{"formula": "InSbTe3", "case": "ultrathin sheet, uniaxial Δa/a0 = +1%, with a the shortest lattice vector", "xc": "DFT-PBE", "remark": "doubtful", "electron affinity [eV]": 4.60}